Calculated properties

($\bar{1}$11)-oriented monoclinic HfO$_{2}$ after surface hydroxylation (2.3 × 10¹⁴ terminal and 2.3 × 10¹⁴ bridging OH groups/cm²), N atom (bonded to 2 C and Si, and to Hf of the surface) of intact adsorbed SiH3(NEt2), at a coverage of 0.76/nm²; r2SCAN ΔSCF on r2SCAN+rVV10 geometries (remark: its lab check passed, but had no case like this); E$_{B}$(N 1s) (adsorbate-free surface E$_{vac}$ = 0, calibrated to one experimental line) 403.01 eV
amorphous SiO2 with 4.1 Si-CH3 per nm², one impact of a neutral 25 eV Xe atom, incident along the normal, on a line that passes 0.98 Å from H 1.2 Å above the top and 1.54 Å from H 1.4 Å above the top, slab at 0 K, depths below the host's highest atom, negative above it; r2SCAN molecular dynamics (remark: one trajectory, not a mean; a learned potential made the glass); projectile depth position (t = 77.5 fs) -0.57 Å; projectile depth position (t = 226.7 fs) 2.11 Å; projectile depth position (t = 437.9 fs) 2.81 Å; projectile depth position (t = 639.8 fs) 1.21 Å; projectile depth position (t = 882.4 fs) -0.62 Å
0.25 ML O(hcp)/Ru(0001)-(2×2), Br atom (bonded to Si, and to Ru of the surface; one of 3 alike) of intact adsorbed SiBr4, at a coverage of 0.99/nm²; r2SCAN ΔSCF on r2SCAN+rVV10 geometries (remark: its lab check passed, but had no case like this; at best metastable, as a reacted form is lower); binding energy of the Br 3d5/2 photoemission line (zero at the Fermi level, calibrated using one measured line) 69.29 eV
Ag in place of one Mo atom 3.0 Å below the Mo(100) surface; RPBE on rescaled rev-vdW-DF2 geometries (remark: the same calculation in rev-vdW-DF2 missed its lab check on pure metals); substitution energy of Ag for Mo relative to bulk Ag and bulk Mo 1.98 eV; impurity segregation energy, E(this site) − E(same site type 4.6 Å deep) -0.13 eV